baddeleyite-type HfO2, complex of Y substituting for Hf and Si substituting for Hf (Y_Hf–Si_Hf), charge 0, spin 1/2, about C1 symmetry, nucleus: Hf with 7 O at 2.05 to 2.23 Å, 2.16 Å from the atom with the most spin by PBEsol on HSE06 geometries (remark: a lower, rearranged state exists) -> ∫(ρ↑ − ρ↓) dV over the atom's Voronoi cell -0.003 electrons